{"formula": "MgRh3Zn2", "sg": "P-3m1", "xc": "r2SCAN", "net magnetic moment [μB/atom]": 0.0}
{"formula": "MoB2S4", "sg": "R3m", "xc": "r²SCAN+rVV10", "net magnetic moment [μB/atom]": 0.0}
{"formula": "SiO2", "sg": "Pna21", "xc": "r2SCAN", "net magnetic moment [μB/atom]": 0.0}
{"formula": "TaOBr3", "sg": "P21/m", "xc": "r2SCAN", "net magnetic moment [μB/atom]": 0.0}
{"formula": "ZrAlGe2", "sg": "P4/mmm", "xc": "r2SCAN", "net magnetic moment [μB/atom]": 0.0}
{"formula": "Hf3Zr4GeO16", "sg": "P-42m", "xc": "HSE06", "net magnetic moment [μB/atom]": 0.0}
{"formula": "Ta2W3Si10", "sg": "Cccm", "xc": "r2SCAN", "net magnetic moment [μB/atom]": 0.0}
{"formula": "Tl2AgAl3Si3O12", "sg": "P3", "xc": "r2SCAN", "net magnetic moment [μB/atom]": 0.0}
{"formula": "BNH", "sg": "Cm", "xc": "r²SCAN+rVV10", "net magnetic moment [μB/atom]": 0.0}
{"formula": "Be2BCON3", "sg": "P1", "xc": "rev-vdW-DF2", "net magnetic moment [μB/atom]": 0.0}
{"formula": "SrBi4Nb2O11Te", "sg": "Pmc21", "xc": "r2SCAN", "net magnetic moment [μB/atom]": 0.0}
{"formula": "CaGa2AlON3", "sg": "R3m", "xc": "r2SCAN", "net magnetic moment [μB/atom]": 0.0}